Calculated properties

Formula & Space group & System & Functional & Mean atomic volume [Å3/atom] \\
\hline
Pt2Co5Ni3 & P3m1 & at 5 GPa & PBEsol & 11 \\
Zr3InN & Pm-3m & - & PET-OMAD-S (machine-learned potential) & 18 \\